First-principles data

Formula & Space group & Theory & Bulk modulus B_0 [GPa] & experimental value \\
\hline
KSr5Ti4V2N12 & P4mm & PBEsol & 122 & - \\
W3MgN6 & R3m & r2SCAN & 326 & - \\
CuAu-ordered InCuS2 & P-4m2 & r2SCAN & 74 & InCuS2 (chalcopyrite, I-42d): bulk modulus = 71.1 GPa \\
Mg7Ni2Mn7O16 & P-42m & r2SCAN+U & 168 & - \\